Task: estimate the r2SCAN result for InAlO3 (R3c).
Answer: magnetic moment per atom 0.00 μ_B/atom

Task: estimate the HSE06+D3 result for F12 O3 Sb2 Sn2 (R-3c, no. 167).
Answer: magnetic moment per atom 0.00 μ_B/atom

Task: estimate the r2SCAN result for NpGa2Si (neptunium gallium silicide) (Cmcm, no. 63).
Answer: magnetic moment per atom 0.00 μ_B/atom

Q: What does r2SCAN give for Cu1 Ge1 La3 S7 (P63, no. 173)?
A: The magnetic moment per atom is 0.00 μ_B/atom.

Q: What does r2SCAN+rVV10 give for Ba3PtN (barium platinum nitride) (P21/c, no. 14)?
A: The magnetic moment per atom is 0.00 μ_B/atom.

Q: What does r2SCAN give for Dy8H (P-3m1) (remark: 4f moments left out)?
A: The magnetic moment per atom is 0.33 μ_B/atom.

Task: estimate the r2SCAN result for β-V2N (P-31m).
Answer: magnetic moment per atom 0.00 μ_B/atom

Q: What does r2SCAN+rVV10 give for sulvanite-type Cu3TaSe4 (P-43m)?
A: The magnetic moment per atom is 0.00 μ_B/atom.

Q: What does r2SCAN+rVV10 give for PbFCl-type BaIF?
A: The magnetic moment per atom is 0.00 μ_B/atom.

Task: estimate the r2SCAN result for CeTaC2 (cerium tantalum carbide) (Pnma, no. 62).
Answer: magnetic moment per atom 0.00 μ_B/atom

Q: What does r2SCAN give for PbZn26S27 (lead zinc sulfide) (F-43m, no. 216)?
A: The magnetic moment per atom is 0.00 μ_B/atom.

Q: What does r2SCAN+rVV10 give for Cd1 O6 P2 (C2/c, no. 15)?
A: The magnetic moment per atom is 0.00 μ_B/atom.

Task: estimate the r2SCAN result for Li2ZnAl2O5 (lithium zinc aluminum oxide) (C2/m, no. 12).
Answer: magnetic moment per atom 0.00 μ_B/atom

Q: What does r2SCAN give for Al1 B1 C34 N2 Si34 (P3m1, no. 156)?
A: The magnetic moment per atom is 0.00 μ_B/atom.

Q: What does r2SCAN+rVV10 give for ordered ReTe0.5Se1.5 (P-1, no. 2)?
A: The magnetic moment per atom is 0.00 μ_B/atom.

Q: What does r2SCAN give for BaTh2Si6 (barium thorium silicide) (P6/mmm, no. 191)?
A: The magnetic moment per atom is 0.00 μ_B/atom.

Q: What does r2SCAN give for Er3Cu4Ge4 (Immm) (remark: 4f moments left out)?
A: The magnetic moment per atom is 0.00 μ_B/atom.

Task: estimate the r2SCAN+rVV10 result for Rb2PbTe2 (rubidium lead telluride) (Pnma, no. 62).
Answer: magnetic moment per atom 0.00 μ_B/atom

Task: estimate the r2SCAN+rVV10 result for BaOsO5 (barium osmium oxide) (P4, no. 75).
Answer: magnetic moment per atom 0.00 μ_B/atom

Q: What does r2SCAN give for the Pd-Pt-Cu compound PdPtCu (I4mm, no. 107)?
A: The magnetic moment per atom is 0.00 μ_B/atom.

Task: estimate the r2SCAN+rVV10 result for As4 I1 K1 O6 (P6/mmm, no. 191).
Answer: magnetic moment per atom 0.00 μ_B/atom

Task: estimate the r2SCAN result for the Ca-Bi compound Ca5Bi3 (P63/mcm, no. 193).
Answer: magnetic moment per atom 0.12 μ_B/atom

Q: What does r2SCAN give for Ac2 As1 Os1 Si1 (P4/nmm, no. 129)?
A: The magnetic moment per atom is 0.00 μ_B/atom.

Q: What does r2SCAN give for NpPt2Si2 (neptunium platinum silicide) (P4/nmm, no. 129) (remark: the magnetic order is undecided)?
A: The magnetic moment per atom is 0.00 μ_B/atom.

Q: What does r2SCAN give for hexagonal Ti5Si3?
A: The magnetic moment per atom is 0.00 μ_B/atom.

Task: estimate the r2SCAN result for As2 Cs3 O7 Y1 (P3m1, no. 156).
Answer: magnetic moment per atom 0.00 μ_B/atom

Q: What does r2SCAN+rVV10 give for CsPd4Sb4 (P2/m)?
A: The magnetic moment per atom is 0.00 μ_B/atom.

Q: What does r2SCAN give for LaMgSi (lanthanum magnesium silicide) (P4/nmm, no. 129)?
A: The magnetic moment per atom is 0.27 μ_B/atom.

Task: estimate the r2SCAN+rVV10 result for Cs2SnCl4 (cesium tin chloride) (Fmm2, no. 42).
Answer: magnetic moment per atom 0.00 μ_B/atom

Task: estimate the r2SCAN result for FePdSb (iron palladium antimonide) (P4/nmm, no. 129).
Answer: magnetic moment per atom 0.97 μ_B/atom

Task: estimate the r2SCAN+rVV10 result for Bi1 N1 O4 (Pcca, no. 54).
Answer: magnetic moment per atom 0.00 μ_B/atom

Task: estimate the r2SCAN result for Mg1 Na1 O4 Sb1 (P1, no. 1).
Answer: magnetic moment per atom 0.00 μ_B/atom